Q: What does r2SCAN give for the (001) surface of CuMnTiS4 (space group Imma)?
A: The r2SCAN-calculated energy of nondissociative adsorption of NH$_3$ is -1.10 eV.

Q: What does r2SCAN give for IrMoO6 (space group P21/c)?
A: The theoretical density is 6.27 g cm⁻³, the decomposition energy (negative if stable) is 123 meV/atom, the energy of cohesion is 5.00 eV/atom and the N(E$_F$) is 0.15 per eV per atom.

Q: What does r²SCAN+rVV10 give for orthorhombic Cu$_3$VTe$_2$Se$_2$ (space group Cmm2)?
A: The net spin moment is 0.00 μ_B/atom.

Task: estimate the r2SCAN result for the (013) surface of K2AgVS4 (space group Fddd).
Answer: γ$_{surf}$ 0.22 J m-2

Q: What does r2SCAN give for orthorhombic HfPd (space group Cmcm)?
A: The compression modulus is 159 GPa.

Task: estimate the r2SCAN result for monoclinic CuGaOSe (space group P2$_1$/c).
Answer: elastic shear modulus 18 GPa and Young's modulus of elasticity 46 GPa

Q: What does r2SCAN give for a (104)-oriented surface of tetragonal Pt$_5$Be$_3$ (space group P4/mmm)?
A: The γ$_{surf}$ is 1.90 J m-2.

Q: What does r2SCAN give for the point defect V$_\text{O}$[0] in rhombohedral Cd$_3$IrO$_6$ (space group R-3) (O-rich conditions)?
A: The formation enthalpy is 2.05 eV.

Q: What does r2SCAN give for CaPb7 (space group P4/mmm)?
A: The net spin moment is 0.00 μ_B/atom.

Task: estimate the HSE06 result for triclinic K$_{24}$Ag$_7$FeF$_{48}$ (space group P-1).
Answer: calculated bandgap energy 2.75 eV

Task: estimate the r²SCAN+U result for triclinic BiZn$_{15}$V$_{16}$O$_{48}$ (space group P1).
Answer: V/N 10.9 Å^3/atom

Q: What does HSE06+D3 give for Er2PbI2 (space group R-3m) (remark: 4f levels left out)?
A: The calculated min. direct gap is 0.92 eV.

Q: What does r2SCAN give for monoclinic InNb$_3$O$_9$ (space group P2$_1$/m)?
A: The net spin moment is 0.00 μ_B/atom.

Q: What does r2SCAN give for triclinic sodium dichromate (Na$_2$Cr$_2$O$_7$) (space group P-1)?
A: The theoretical density is 2.78 g cm⁻³, the decomposition energy (negative if stable) is -15 meV/atom and the energy of cohesion is 4.59 eV/atom.
As measured, it has a density of 2.52 g/cm³ (286 K) and a cohesive energy of 4730.6 kJ/mol, or 4.4572 eV per atom (enthalpy of atomisation at 298.15 K).

Q: What does r2SCAN give for Rh2Sn3 (space group P63/mmc)?
A: The elastic shear modulus is 45 GPa and the Young's modulus of elasticity is 121 GPa.

Q: What does HSE06 give for orthorhombic KLaSiO$_4$ (space group Pnma)?
A: The calculated min. direct gap is 5.44 eV.